Simulation summary

crystal, symmetry, method, m_e* at 20° from the (010) plane normal [m₀], conduction-band effective mass at 20° from the a axis [m₀]
C16H17ClO, P-1, r²SCAN+rVV10, 2.7, 12